| crystal | system | method | remark | result |
|---|---|---|---|---|
| C2H2 adsorbed on Co/Si-terminated CoSi2(110) | - | rev-vdW-DF2 | this method missed its lab check | adsorption energy (negative if bound) -2.65 eV; formation energy (against CH4(g) and H2(g)) 1.85 eV |
| H2 adsorbed on the Si-terminated (112) surface of tetragonal WSi2 precovered with Si at 12.1 nm⁻² | slab area 1.24 × 10⁻¹⁴ cm² per cell | RPBE//rev-vdW-DF2 | the same calculation in rev-vdW-DF2 missed its lab check on clean surfaces | adsorption energy (negative if bound) 0.04 eV; change in adsorption energy from the clean surface (positive if weaker) 0.02 eV |
| SiH4 adsorbed on the Ir(211) surface precovered with 12.8 × 10^14 F atoms/cm² | slab area 1.09 × 10⁻¹⁴ cm² per cell | r2SCAN+rVV10//rev-vdW-DF2 | the same calculation in rev-vdW-DF2 missed its lab check on clean surfaces; the layer rearranges into a higher form than its reference, and a lower one may exist; a pose with a barely broken bond is lower; an adsorbed state may be short-lived; it may split as it lands | adsorption energy (negative if bound) -1.55 eV |
| Mo(PhMe)2 adsorbed on Mo(110) precovered with 9.1 CO per nm² | slab area 1.75 × 10⁻¹⁴ cm² per cell | rev-vdW-DF2 | this method missed its lab check on clean surfaces | adsorption energy (negative if bound) -1.96 eV; change in adsorption energy from the clean surface (positive if weaker) 0.09 eV |